Calculated properties

Crystal; Symmetry; lab value; Functional; Remark; Result
UNi2P2O10; P-1; -; GGA-PBEsol; -; "shear modulus (Hill average) 40.85 GPa; Young's modulus (Hill average) 107.9 GPa; largest spin moment on one atom 1.544 μB; Poisson's ratio (Hill average) 0.321; longitudinal speed of sound in a polycrystal 5.439 km/s; transverse speed of sound in a polycrystal 2.792 km/s"
Cu2C3S3; P-1; -; PET-OMAD-S (machine-learned potential); -; "shear modulus (Hill average) 18.60 GPa; Young's modulus (Hill average) 48.93 GPa; Poisson's ratio (Hill average) 0.315; longitudinal speed of sound in a polycrystal 4.271 km/s; transverse speed of sound in a polycrystal 2.219 km/s; elastic Debye temperature 305.0 K"
orthorhombic Ag2Al; Cmcm; -; PET-OMAD-S (machine-learned potential); -; "shear modulus (Hill average) 38.40 GPa; Young's modulus (Hill average) 103.0 GPa; Poisson's ratio (Hill average) 0.341; longitudinal speed of sound in a polycrystal 4.361 km/s; transverse speed of sound in a polycrystal 2.140 km/s; elastic Debye temperature 283.8 K"
trigonal SrRu2O6; P-31m; -; SOGGA11; -; "shear modulus (Hill average) 32.78 GPa; Young's modulus (Hill average) 87.00 GPa; elastic constant C11 193.9 GPa; elastic constant C12 102.2 GPa; elastic constant C13 36.74 GPa; elastic constant C33 94.79 GPa"
Sr2Cu2GaGe3; Amm2; -; PET-OMAD-S (machine-learned potential); -; "shear modulus (Hill average) 33.46 GPa; Young's modulus (Hill average) 84.62 GPa; Poisson's ratio (Hill average) 0.265; longitudinal speed of sound in a polycrystal 4.155 km/s; transverse speed of sound in a polycrystal 2.351 km/s; elastic Debye temperature 285.7 K"
IrTi4Al5; P4/mmm; -; PET-OMat-S (machine-learned potential); -; "shear modulus (Hill average) 69.95 GPa; Young's modulus (Hill average) 176.0 GPa; elastic constant C11 218.7 GPa; elastic constant C12 57.23 GPa; elastic constant C13 97.25 GPa; elastic constant C33 153.5 GPa"
tetragonal Y2Ir4InGe3; P-4m2; -; PET-OMat-S (machine-learned potential); -; "shear modulus (Hill average) 34.28 GPa; Young's modulus (Hill average) 95.30 GPa; elastic constant C11 172.7 GPa; elastic constant C12 129.7 GPa; elastic constant C13 127.0 GPa; elastic constant C33 187.8 GPa"
CuAl8; I4/mmm; -; PET-OMat-S (machine-learned potential); -; "shear modulus (Hill average) 26.75 GPa; Young's modulus (Hill average) 72.10 GPa; elastic constant C11 116.4 GPa; elastic constant C12 58.49 GPa; elastic constant C13 62.18 GPa; elastic constant C33 111.7 GPa"
trigonal Cd2Zn2SeTe3; P3m1; -; MACE-MPA-0 (machine-learned potential); -; "shear modulus (Hill average) 15.34 GPa; Young's modulus (Hill average) 40.83 GPa; elastic constant C11 61.75 GPa; elastic constant C12 33.87 GPa; elastic constant C13 23.60 GPa; elastic constant C33 76.18 GPa"
rhombohedral Ti2Ni3Cu3; R32; -; MACE-MPA-0 (machine-learned potential); -; "shear modulus (Hill average) 45.78 GPa; Young's modulus (Hill average) 125.4 GPa; elastic constant C11 205.2 GPa; elastic constant C12 119.0 GPa; elastic constant C13 140.4 GPa; elastic constant C33 244.0 GPa"
monoclinic Sb2AsTe; C2/m; -; PET-MAD-S 1.6 (machine-learned potential); doubtful; "shear modulus (Hill average) 22.08 GPa; Young's modulus (Hill average) 59.01 GPa; highest zone-centre vibration of the computed cell 145.6 cm⁻¹; energy relative to the R-3m order 31.73 meV/atom; Poisson's ratio (Hill average) 0.336; longitudinal speed of sound in a polycrystal 3.667 km/s"
orthorhombic MnCo3Te2Se2; Cmm2; -; SevenNet-l3i5 (machine-learned potential); -; "shear modulus (Hill average) 10.70 GPa; Young's modulus (Hill average) 30.43 GPa; Poisson's ratio (Hill average) 0.422; longitudinal speed of sound in a polycrystal 3.397 km/s; transverse speed of sound in a polycrystal 1.245 km/s; elastic Debye temperature 156.6 K"
Cd4Sn4PNAs6; P1; -; SevenNet-0+D3(BJ) (machine-learned potential); -; "shear modulus (Hill average) 11.31 GPa; Young's modulus (Hill average) 31.72 GPa; Poisson's ratio (Hill average) 0.402; longitudinal speed of sound in a polycrystal 3.493 km/s; transverse speed of sound in a polycrystal 1.413 km/s; elastic Debye temperature 160.8 K"
CaSe; P63/mmc; -; PET-OMat-S (machine-learned potential); -; "shear modulus (Hill average) 29.59 GPa; Young's modulus (Hill average) 73.10 GPa; elastic constant C11 80.22 GPa; elastic constant C12 30.44 GPa; elastic constant C13 21.14 GPa; elastic constant C33 110.0 GPa"
tetragonal Mg3TaAu4; P4/mmm; -; MACE-MPA-0 (machine-learned potential); -; "shear modulus (Hill average) 34.15 GPa; Young's modulus (Hill average) 91.81 GPa; elastic constant C11 122.3 GPa; elastic constant C12 80.74 GPa; elastic constant C13 90.72 GPa; elastic constant C33 116.4 GPa"
BaSrF2; R-3m; -; PET-MAD-S 1.6 (machine-learned potential); -; "shear modulus (Hill average) 19.70 GPa; Young's modulus (Hill average) 49.87 GPa; elastic constant C11 62.25 GPa; elastic constant C12 20.20 GPa; elastic constant C13 20.40 GPa; elastic constant C33 73.25 GPa"
triclinic C6H4F4Br2P2; P-1; -; PET-MAD-S 1.6+D3(BJ) (machine-learned potential); -; "shear modulus (Hill average) 2.65 GPa; Young's modulus (Hill average) 7.02 GPa; Poisson's ratio (Hill average) 0.327"
tetragonal MgPd5Zn2; I4/mmm; -; PET-MAD-S 1.6 (machine-learned potential); -; "shear modulus (Hill average) 45.97 GPa; Young's modulus (Hill average) 123.1 GPa; elastic constant C11 188.5 GPa; elastic constant C12 76.20 GPa; elastic constant C13 118.6 GPa; elastic constant C33 146.8 GPa"
tetragonal LaOs2Ge2; I4/mmm; -; MACE-MPA-0 (machine-learned potential); -; "shear modulus (Hill average) 64.21 GPa; Young's modulus (Hill average) 163.2 GPa; elastic constant C11 200.0 GPa; elastic constant C12 67.32 GPa; elastic constant C13 93.39 GPa; elastic constant C33 162.8 GPa"
tetragonal CdTi2Mo; P4/mmm; -; PET-MAD-S 1.6 (machine-learned potential); -; "shear modulus (Hill average) 52.38 GPa; Young's modulus (Hill average) 136.0 GPa; elastic constant C11 200.7 GPa; elastic constant C12 91.20 GPa; elastic constant C13 75.54 GPa; elastic constant C33 144.5 GPa"
tetragonal MoCoSi; P4/nmm; -; PET-OMat-S (machine-learned potential); -; "shear modulus (Hill average) 117.3 GPa; Young's modulus (Hill average) 301.3 GPa; energy relative to the Pnma structure 72.28 meV/atom; Poisson's ratio (Hill average) 0.284; longitudinal speed of sound in a polycrystal 6.998 km/s; transverse speed of sound in a polycrystal 3.844 km/s"
tetragonal Zr3Cr2C2N3; I4mm; -; PET-OMat-S (machine-learned potential); -; "shear modulus (Hill average) 130.0 GPa; Young's modulus (Hill average) 323.6 GPa; elastic constant C11 392.0 GPa; elastic constant C12 138.0 GPa; elastic constant C13 105.8 GPa; elastic constant C33 416.7 GPa"
tetragonal Ta5Nb3; P4/mmm; -; SevenNet-l3i5 (machine-learned potential); -; "shear modulus (Hill average) 15.05 GPa; Young's modulus (Hill average) 43.98 GPa; elastic constant C11 235.5 GPa; elastic constant C12 168.1 GPa; elastic constant C13 168.2 GPa; elastic constant C33 235.9 GPa"
pyrite-type SiO2; Pa-3; "SiO2 (amorphous, fused quartz): Young's modulus 70 GPa; SiO2 (amorphous, fused silica): shear modulus 31.2 GPa (listed as c44 of the isotropic solid)"; r²SCAN; -; "shear modulus (Hill average) 243.2 GPa; Young's modulus (Hill average) 592.7 GPa; elastic constant C11 696.2 GPa; elastic constant C12 178.6 GPa; elastic constant C44 233.3 GPa"